Calculated properties

DFT-PBEsol predicts that an Al dopant on a Pb site (Al_Pb) (8-fold site) in shandite-type Co₃Pb₂S₂ (doped with 25% aluminum) has a density of states N(E) averaged over approximately E_F ± 0.4 eV of 0.603 states/eV per atom, a spin polarization around the Fermi energy of 3.76 %, a total spin moment per cell of 0.800 μ_B and a highest spin magnetic moment among all atomic sites of 0.193 μ_B. DFT (LDA) predicts that a (001) slab of Hf-Au compound Hf₂Au (space group I4/mmm, #139) (slab thickness = 11.5 Å) has a WF of 4.3 eV. DFT-r2SCAN gives the (001) surface of NbPS (space group Immm) (18.0 Å film) a density of states N(E) averaged over approximately E_F ± 0.2 eV of 0.392 states/eV per atom. DFT-PBE predicts that the (11-20) surface of SnGe4Si (space group P3m1) (4.1 Å film, hydrogen-capped) has a surface formation energy with respect to the bulk and H₂ molecules of 0.281 J m-2. r²SCAN+rVV10 predicts that a (101̄0) slab of Th-Ni-In compound ThNiIn (space group P6̄2m, #189) (slab thickness = 12.5 Å) has a density of states N(E) averaged over approximately E_F ± 0.2 eV of 0.675 states/eV per atom. optB88-vdW predicts that the rock-salt zirconium nitride(110) surface (slab thickness = 11.4 Å) has a WF of 3.1 eV. In experiments on ZrN (Fm-3m), the work function is 3.9 eV. DFT-PBEsol predicts that a (100) slab of magnesium tantalum niobium oxide (MgTaNbO₆) (space group P4₂nm, #102) (slab thickness = 7.2 Å) has an IP of 8.0 eV. DFT-r2SCAN gives the C49 zirconium disilicide(001) surface (slab thickness = 7.3 Å) a density of states N(E) averaged over approximately E_F ± 0.2 eV of 0.363 states/eV per atom. DFT (LDA) predicts that a neutral Zn monovacancy (V_Zn) (site 3 of 3) in 6H-zinc sulfide (36-atom supercell) has a mean outward NN displacement Δr around the defect of -0.101 Å and a maximum host-atom displacement Δr_max of 0.122 Å. DFT-PBE gives CoMg3ZnO5 (space group Imm2) an atomic volume of 10 A^3/atom. TPSS gives a sheet of 3R-MoSSe (space group R3m) (4 layers) (remark: doubtful) a WF of 3.7 eV. WC predicts that a (100) slab of GaPO₄ (gallium phosphate) (space group I4̄, #82) (slab thickness = 4.9 Å) has an EA of 5.1 eV. DFT-r2SCAN predicts that Sb substituting for Sn in Cs2SnBrI5 (space group I4mm) (1 in 4) (remark: doubtful: the moment doesn't fit the electron count, so bands are partly filled on this k-mesh) has a total spin moment per cell of 0.750 μ_B and a highest spin magnetic moment among all atomic sites of 0.094 μ_B. DFT-r2SCAN gives the (110) surface of AlN (space group F-43m) (7.7 Å film) an EA of 2.8 eV. In the lab, AlN (wurtzite, P63mc) shows an electron affinity of 1.9 eV (298 K). DFT-PBE predicts that Sb substituting for Si (6-fold site) in SnGe3Si2N8 (space group R3m) (1 in 4) (remark: doubtful: it includes the strain energy of another functional's geometry) has a substitution energy E_sub of 4.8 eV. vdW-DF-cx gives chromium titanium hafnium nitride (CrTiHfN₃) (space group Imm2, #44) a magnetic moment of 0.3 μB per atom.